Calculated properties

Crystal & Symmetry & Case & Theory & Result \\
\hline
SrCoF$_6$ & R$\bar{3}$m & +2.25% strain along the [1$\bar{1}$00] axis, no transverse cell relaxation & r²SCAN & mean distance to the nearest neighbour 1.950 Å; shortest distance from F to its first shell of neighbours 1.847 Å; longest distance from F to its first shell of neighbours 1.850 Å \\
Ta$_2$AgBr$_{12}$ & P$\bar{1}$ & - & r2SCAN+D3(BJ) & mean distance to the nearest neighbour 2.518 Å; lattice constant a 6.587 Å; lattice constant b 6.942 Å; lattice constant c 11.35 Å; mean distance from the Br site to its first shell of neighbours 2.558 Å \\
CaAg$_3$Ga & I4mm & same cell size and shape as SrAg$_3$Ga & r²SCAN & mean distance to the nearest neighbour 2.728 Å; mean distance from the Ca site to its 18 nearest neighbours 3.549 Å \\
BaAg$_2$Br$_8$ & I422 & +2% strain along the [110] axis, no transverse cell relaxation & PBEsol & mean distance to the nearest neighbour 2.582 Å; shortest distance from Ag to its first shell of neighbours 2.512 Å; longest distance from Ag to its first shell of neighbours 2.522 Å \\